Calculated properties

PET-MAD-S 1.6+D3(BJ) (machine-learned potential) gives InSiGe2C3N (Pm) a GH of 128.4 GPa, a Young's modulus (Voigt–Reuss–Hill average) of 312.4 GPa, an isotropic Poisson ratio (VRH) of 0.216, a hardness (Vickers, empirical estimate) of 19.39 GPa, a polycrystalline longitudinal elastic wave velocity vl of 7.848 km s⁻¹ and a polycrystalline transverse sound velocity of 4.722 km s⁻¹.